First-principles data

Compound; System; Theory; Remark; Result
amorphous Ga-Zn-O with Ga:Zn = 2:1; "Zn atom (bonded to 4 O; 3.85 Å from the defect) at an O vacancy (charge +2; the missing O was bonded to 2 Ga and 1 Zn; nearest metals Zn at 1.9 Å, Ga at 2.5 Å, Ga at 2.8 Å, Ga at 2.8 Å and Ga at 3.2 Å)"; LAK on r2SCAN geometries; "such values missed their lab check; a learned potential made the glass"; ⁶⁷Zn quadrupole coupling C_Q (eQV_zz/h) -23.0 MHz
amorphous In-Zn-O with In:Zn = 1:5; Zn atom (bonded to 4 O at 1.93 to 2.06 Å) (the higher in coupling of 2 such), defect-free, quenched sample 4; HSE06 on r2SCAN geometries; "such values missed their lab check; a learned potential made the glass"; ⁶⁷Zn quadrupole coupling C_Q (eQV_zz/h) 17.9 MHz
amorphous In-Zn-O with In:Zn = 1:3; Zn atom (bonded to 4 O at 1.95 to 2.01 Å) (the higher in coupling of 2 such), defect-free, quenched sample 5; r²SCAN; "such values missed their lab check; a learned potential made the glass"; "⁶⁷Zn quadrupole coupling C_Q (eQV_zz/h) 17.6 MHz; asymmetry η_Q of the quadrupole coupling tensor 0.60"
amorphous oxide with a metal composition of In:Ga:Zn = 1:1:2; "Zn atom (bonded to 4 O; 2.24 Å from the defect) at an O vacancy (charge +2; the missing O was bonded to 1 Ga and 3 Zn; nearest metals Zn at 2.2 Å, Zn at 2.3 Å, Zn at 2.3 Å, Ga at 2.7 Å and Zn at 3.2 Å)"; LAK on r2SCAN geometries; "such values missed their lab check; a learned potential made the glass"; ⁶⁷Zn quadrupole coupling C_Q (eQV_zz/h) 48.5 MHz
amorphous oxide with a metal composition of In:Ga:Zn = 1:4:1; "Zn atom (bonded to 4 O; 2.36 Å from the defect) at interstitial H (charge -1; as a hydroxyl; nearest metals Zn at 2.4 Å, Ga at 2.4 Å, Ga at 2.4 Å, Ga at 2.5 Å and Ga at 2.7 Å)"; r²SCAN; "such values missed their lab check; a learned potential made the glass; metals trap two of the electrons, and in HSE06 such forms are almost never as stable as charge +1; includes a lasting rearrangement of the glass"; "⁶⁷Zn quadrupole coupling C_Q (eQV_zz/h) 21.4 MHz; asymmetry η_Q of the quadrupole coupling tensor 0.35"
amorphous Ga-Zn oxide (Ga:Zn = 1:2); Zn atom (bonded to 4 O at 1.87 to 2.08 Å), defect-free, quenched sample 7; r²SCAN; "such values missed their lab check; a learned potential made the glass"; "⁶⁷Zn quadrupole coupling C_Q (eQV_zz/h) -29.9 MHz; asymmetry η_Q of the quadrupole coupling tensor 0.81"
amorphous Ga-Zn-O with Ga:Zn = 1:1; Zn atom (bonded to 4 O at 1.94 to 2.08 Å), defect-free, quenched sample 3; r²SCAN; "such values missed their lab check; a learned potential made the glass"; "⁶⁷Zn quadrupole coupling C_Q (eQV_zz/h) 12.9 MHz; asymmetry η_Q of the quadrupole coupling tensor 0.44"
amorphous In-Zn-O with In:Zn = 1:2; "Zn atom (with a share of the trapped electrons; neighbours O at 1.96, 1.99 and 2.08 Å; nearest metal Zn at 2.44 Å; 1.65 Å from the defect) at an O vacancy (charge 0; the missing O was bonded to 3 Zn; nearest metals Zn at 1.5 Å, Zn at 1.7 Å, Zn at 1.7 Å, Zn at 2.9 Å and Zn at 3.2 Å)"; LAK on r2SCAN geometries; "such values missed their lab check; a learned potential made the glass"; "⁶⁷Zn quadrupole coupling C_Q (eQV_zz/h) 17.0 MHz; asymmetry η_Q of the quadrupole coupling tensor 0.84"
amorphous In-Ga-Zn oxide (In:Ga:Zn = 1:3:6); "Zn atom (bonded to 4 O; 2.98 Å from the defect) (the higher in coupling of 2 such) at interstitial H (charge -1; as H on metal; nearest metals In at 1.8 Å, Zn at 1.9 Å, Zn at 2.5 Å, Zn at 3.0 Å and Zn at 3.0 Å)"; r²SCAN; "such values missed their lab check; a learned potential made the glass; usually not the lowest form at this charge"; "⁶⁷Zn quadrupole coupling C_Q (eQV_zz/h) 11.7 MHz; asymmetry η_Q of the quadrupole coupling tensor 0.40"
amorphous In-Ga-Zn oxide (In:Ga:Zn = 2:1:2); "Zn atom (neighbours O at 1.90, 1.94 and 2.06 Å; H at 1.60 Å; nearest metal Ga at 2.93 Å; 1.6 Å from the defect) at interstitial H (charge -1; as H on metal; nearest metals Zn at 1.6 Å, Ga at 1.8 Å, In at 2.8 Å, In at 3.1 Å and In at 3.3 Å)"; LAK on r2SCAN geometries; "such values missed their lab check; a learned potential made the glass; usually not the lowest form at this charge; the sign means little, as η is near 1"; "⁶⁷Zn quadrupole coupling C_Q (eQV_zz/h) -21.8 MHz; asymmetry η_Q of the quadrupole coupling tensor 0.95"
amorphous oxide with a metal composition of In:Ga:Zn = 2:1:3; "Zn atom (bonded to 5 O; 2.53 Å from the defect) at interstitial H (charge -1; as a hydroxyl; nearest metals In at 2.3 Å, In at 2.5 Å, Zn at 2.5 Å, Zn at 2.6 Å and Zn at 2.7 Å)"; LAK on r2SCAN geometries; "such values missed their lab check; a learned potential made the glass; metals trap two of the electrons, and in HSE06 such forms are almost never as stable as charge +1"; ⁶⁷Zn quadrupole coupling C_Q (eQV_zz/h) 12.6 MHz
amorphous Ga-Zn-O with Ga:Zn = 1:5; "Zn atom (bonded to 4 O and 1 H; to 4 O without the defect; 1.74 Å from the defect) at interstitial H (charge -1; as H on metal; nearest metals Zn at 1.7 Å, Zn at 1.7 Å, Zn at 2.2 Å, Zn at 2.8 Å and Zn at 3.4 Å)"; LAK on r2SCAN geometries; "such values missed their lab check; a learned potential made the glass; usually not the lowest form at this charge"; ⁶⁷Zn quadrupole coupling C_Q (eQV_zz/h) 14.0 MHz
amorphous oxide with a metal composition of In:Ga:Zn = 3:2:1; Zn atom (bonded to 4 O at 1.94 to 2.24 Å), defect-free, quenched sample 4; HSE06 on r2SCAN geometries; "such values missed their lab check; a learned potential made the glass"; ⁶⁷Zn quadrupole coupling C_Q (eQV_zz/h) 18.2 MHz
amorphous In-Ga-Zn oxide (In:Ga:Zn = 2:3:1); "Zn atom (bonded to 5 O; 3.20 Å from the defect) at interstitial H (charge -1; as a hydroxyl; nearest metals Zn at 2.3 Å, Ga at 2.5 Å, In at 2.7 Å, In at 3.0 Å and Ga at 3.1 Å)"; r²SCAN; "such values missed their lab check; a learned potential made the glass; it may ionize in a larger cell; metals trap two of the electrons, and in HSE06 such forms are almost never as stable as charge +1; includes a lasting rearrangement of the glass"; "⁶⁷Zn quadrupole coupling C_Q (eQV_zz/h) -9.5 MHz; asymmetry η_Q of the quadrupole coupling tensor 0.81"
amorphous oxide with a metal composition of In:Ga:Zn = 1:3:2; "Zn atom (bonded to 5 O; 3.05 Å from the defect) at an O vacancy (charge +2; the missing O was bonded to 1 In and 2 Ga; nearest metals In at 2.2 Å, Ga at 2.4 Å, Ga at 2.8 Å, Ga at 2.9 Å and Zn at 3.0 Å)"; HSE06 on r2SCAN geometries; "such values missed their lab check; a learned potential made the glass"; ⁶⁷Zn quadrupole coupling C_Q (eQV_zz/h) -18.4 MHz
amorphous In-Zn-O with In:Zn = 1:1; "Zn atom (bonded to 4 O; 3.59 Å from the defect) at an O vacancy (charge +2; the missing O was bonded to 1 In and 2 Zn; nearest metals Zn at 2.0 Å, Zn at 2.1 Å, In at 2.2 Å, Zn at 3.4 Å and Zn at 3.6 Å)"; r²SCAN; "such values missed their lab check; a learned potential made the glass"; "⁶⁷Zn quadrupole coupling C_Q (eQV_zz/h) -18.7 MHz; asymmetry η_Q of the quadrupole coupling tensor 0.82"
amorphous In-Ga-Zn oxide (In:Ga:Zn = 1:1:4); Zn atom (bonded to 4 O at 1.91 to 2.14 Å), defect-free, quenched sample 6; r²SCAN; "such values missed their lab check; a learned potential made the glass"; "⁶⁷Zn quadrupole coupling C_Q (eQV_zz/h) -21.7 MHz; asymmetry η_Q of the quadrupole coupling tensor 0.72"
amorphous oxide with a metal composition of In:Ga:Zn = 5:1:3; "Zn atom (bonded to 4 O; 3.54 Å from the defect) at an O vacancy holding one H (charge +1; as H on metal; the missing O was bonded to 2 In and 2 Zn; nearest metals Zn at 1.9 Å, Zn at 2.0 Å, In at 2.2 Å, In at 2.4 Å and Ga at 3.3 Å)"; HSE06 on r2SCAN geometries; "such values missed their lab check; a learned potential made the glass"; ⁶⁷Zn quadrupole coupling C_Q (eQV_zz/h) 18.1 MHz
amorphous oxide with a metal composition of In:Ga:Zn = 1:2:1; "Zn atom (bonded to 4 O; to 5 O without the defect; 3.72 Å from the defect) at interstitial H (charge -1; as H on metal; nearest metals Zn at 1.7 Å, Ga at 1.9 Å, Zn at 2.4 Å, Ga at 2.5 Å and In at 3.4 Å)"; r²SCAN; "such values missed their lab check; a learned potential made the glass; usually not the lowest form at this charge"; "⁶⁷Zn quadrupole coupling C_Q (eQV_zz/h) -22.3 MHz; asymmetry η_Q of the quadrupole coupling tensor 0.34"
amorphous oxide with a metal composition of In:Ga:Zn = 10:1:1; "Zn atom (bonded to 5 O; to 4 O without the defect; 2.48 Å from the defect) at interstitial H (charge +1; as a hydroxyl; nearest metals Zn at 2.5 Å, In at 2.8 Å, In at 2.9 Å, In at 3.0 Å and In at 3.0 Å)"; LAK on r2SCAN geometries; "such values missed their lab check; a learned potential made the glass; the structure isn't a minimum in HSE06; includes a lasting rearrangement of the glass; the sign means little, as η is near 1"; ⁶⁷Zn quadrupole coupling C_Q (eQV_zz/h) 17.5 MHz
amorphous In-Ga-Zn oxide (In:Ga:Zn = 3:1:1); Zn atom (bonded to 4 O at 1.88 to 2.11 Å), defect-free, quenched sample 8; HSE06 on r2SCAN geometries; "such values missed their lab check; a learned potential made the glass"; ⁶⁷Zn quadrupole coupling C_Q (eQV_zz/h) 29.8 MHz
amorphous In-Ga-Zn oxide (In:Ga:Zn = 3:1:2); "Zn atom (bonded to 5 O; 3.76 Å from the defect) at an O vacancy with one H 2.0 Å away (charge -1; as H on metal; the missing O was bonded to 3 In; the metals nearest to the vacant site are In at 1.7 Å, In at 1.7 Å, In at 2.2 Å, Ga at 3.6 Å and Ga at 3.6 Å)"; HSE06 on r2SCAN geometries; "such values missed their lab check; a learned potential made the glass; metals trap two of the electrons, and in HSE06 such forms are almost never as stable as charge +1"; ⁶⁷Zn quadrupole coupling C_Q (eQV_zz/h) 12.3 MHz
amorphous oxide with a metal composition of In:Ga:Zn = 5:1:6; Zn atom (bonded to 4 O at 1.92 to 2.03 Å) (the higher in coupling of 2 such), defect-free, quenched sample 6; r²SCAN; "such values missed their lab check; a learned potential made the glass"; "⁶⁷Zn quadrupole coupling C_Q (eQV_zz/h) 12.4 MHz; asymmetry η_Q of the quadrupole coupling tensor 0.81"
amorphous Ga-Zn-O with Ga:Zn = 5:1; "Zn atom (neighbours O at 1.89, 1.95, 2.03 and 2.08 Å; nearest metal Ga at 2.99 Å; 3.84 Å from the defect) at interstitial H (charge +1; as a hydroxyl; nearest metals Ga at 2.3 Å, Zn at 2.3 Å, Ga at 2.7 Å, Ga at 3.0 Å and Ga at 3.6 Å)"; r²SCAN; "such values missed their lab check; a learned potential made the glass; the sign means little, as η is near 1"; "⁶⁷Zn quadrupole coupling C_Q (eQV_zz/h) 18.4 MHz; asymmetry η_Q of the quadrupole coupling tensor 0.90"